ScHfRuAl [P4mm] by r²SCAN → n(Sc 3d) per atom summed over filled states 1.8, occupied Sc 3d band center relative to the Fermi level -2.48 eV, n(Hf 5d) per atom summed over filled states 3.0, occupied Hf 5d band center relative to the Fermi level -2.87 eV, n(Ru 4d) per atom summed over filled states 7.4, occupied Ru 4d band center relative to the Fermi level -2.92 eV
Sc4Bi2SbTe [P2/m] by r²SCAN+rVV10 → n(Sb 5s) per atom summed over filled states 1.6, occupied Sb 5s band center relative to the Fermi level -9.94 eV, n(Sb 5p) per atom summed over filled states 4.1, occupied Sb 5p band center relative to the Fermi level -3.03 eV, n(Te 5s) per atom summed over filled states 1.7, occupied Te 5s band center relative to the Fermi level -12.74 eV
Tl3Al2(PO4)3 [Pnma] by r²SCAN → n(Tl 6s) per atom summed over filled states 1.8, VBM-referenced center of mass of the occupied Tl 6s partial DOS -2.65 eV, n(Tl 6p) per atom summed over filled states 0.5, VBM-referenced center of mass of the occupied Tl 6p partial DOS -3.05 eV, n(Al 3p) per atom summed over filled states 0.7, VBM-referenced center of mass of the occupied Al 3p partial DOS -5.42 eV
InTi3Te6 [P21/m] by r²SCAN+rVV10 → n(In 5s) per atom summed over filled states 1.8, occupied In 5s band center relative to the Fermi level -4.00 eV, n(In 5p) per atom summed over filled states 1.2, n(Ti 3d) per atom summed over filled states 2.8, occupied Ti 3d band center relative to the Fermi level -2.28 eV, n(Te 5s) per atom summed over filled states 1.8
K2Cu3CdF12 [R-3m] by r²SCAN → n(K 3p) per atom summed over filled states 6.0, occupied K 3p band center relative to the Fermi level -12.08 eV, n(Cu 3d) per atom summed over filled states 8.8, occupied Cu 3d band center relative to the Fermi level -3.95 eV, n(Cd 4d) per atom summed over filled states 9.9, occupied Cd 4d band center relative to the Fermi level -6.76 eV
CuMnP2Se6 [C2] by r²SCAN+rVV10 → n(Cu 3d) per atom summed over filled states 9.7, occupied Cu 3d band center relative to the Fermi level -2.36 eV, n(Mn 3d) per atom summed over filled states 5.3, occupied Mn 3d band center relative to the Fermi level -3.30 eV, n(P 3p) per atom summed over filled states 3.0, n(Se 4p) per atom summed over filled states 4.5
CsNaIn2I8 [P-3] by r²SCAN+rVV10 → n(Cs 5p) per atom summed over filled states 6.0, VBM-referenced center of mass of the occupied Cs 5p partial DOS -7.36 eV, n(In 5s) per atom summed over filled states 1.0, VBM-referenced center of mass of the occupied In 5s partial DOS -5.56 eV, n(In 5p) per atom summed over filled states 1.6, n(I 5p) per atom summed over filled states 5.3
CaNi2Si2 [I4/mmm] by r²SCAN → n(Ni 3d) per atom summed over filled states 8.9, occupied Ni 3d band center relative to the Fermi level -2.37 eV, n(Si 3p) per atom summed over filled states 3.3, occupied Si 3p band center relative to the Fermi level -3.43 eV
AlNbO4 [C2/m] by r²SCAN → n(Al 3p) per atom summed over filled states 0.6, VBM-referenced center of mass of the occupied Al 3p partial DOS -3.99 eV, n(Nb 4d) per atom summed over filled states 2.5, VBM-referenced center of mass of the occupied Nb 4d partial DOS -3.93 eV, n(O 2p) per atom summed over filled states 4.9, VBM-referenced center of mass of the occupied O 2p partial DOS -2.69 eV
Y3RhIr2Zn2In [Amm2] by r²SCAN → n(Zn 3d) per atom summed over filled states 10, occupied Zn 3d band center relative to the Fermi level -7.18 eV, n(In 5s) per atom summed over filled states 1.2, occupied In 5s band center relative to the Fermi level -6.25 eV, n(In 5p) per atom summed over filled states 2.2, occupied In 5p band center relative to the Fermi level -3.14 eV
CaSc3Al8 [R3m] by r²SCAN → n(Sc 3d) per atom summed over filled states 1.9, occupied Sc 3d band center relative to the Fermi level -1.42 eV, n(Al 3p) per atom summed over filled states 2.4, occupied Al 3p band center relative to the Fermi level -3.28 eV
BaCuRuO5 [C2/c] by r²SCAN+U → n(O 2p) per atom summed over filled states 5.0, occupied O 2p band center relative to the Fermi level -3.25 eV